Simulation summary

the gas-phase reaction IrCp(CO)(N2) → IrCp(CO) + N2 | a collision-limit estimate on ωB97M(2)//PBE0-D3(BJ) (remark: not checked against measurements; a ground state's spin is unsure) | log10(k∞,max/s⁻¹) at 200 °C: 2.3 | log10(k∞,max/s⁻¹) at 300 °C: 5.0 | log10(k∞,max/s⁻¹) at 400 °C: 6.9
gas-phase reaction Cr(C2Me2)(CO)5 → Cr(C2Me2)(CO)4 + CO, C2Me2: 2-butyne | a collision-limit estimate on ωB97M(2)//PBE0-D3(BJ) (remark: not checked against measurements) | log10(k∞,max/s⁻¹) at 200 °C: 9.4 | log10(k∞,max/s⁻¹) at 300 °C: 10.8 | log10(k∞,max/s⁻¹) at 400 °C: 11.7
gas-phase reaction Bi(NMe2)3 → Bi(NMe2)2 + NMe2 | a collision-limit estimate on CCSD(T)//PBE0-D3(BJ) (remark: not checked against measurements) | log10(k∞,max/s⁻¹) at 200 °C: -1.3 | log10(k∞,max/s⁻¹) at 300 °C: 2.4 | log10(k∞,max/s⁻¹) at 400 °C: 5.0
gas-phase reaction SiMe(OMe)3 → SiMe(OMe)2 + OMe | a collision-limit estimate on CCSD(T)//PBE0-D3(BJ) (remark: not checked against measurements) | log10(k∞,max/s⁻¹) at 200 °C: -38.0 | log10(k∞,max/s⁻¹) at 300 °C: -28.0 | log10(k∞,max/s⁻¹) at 400 °C: -21.0